Simulation summary

PrYbS$_3$ in Cmcm
functional: r2SCAN
largest spin moment within a sphere without the 4f moments of Pr: 0.72 μB
best other order less best altermagnet: -17 meV per magnetic atom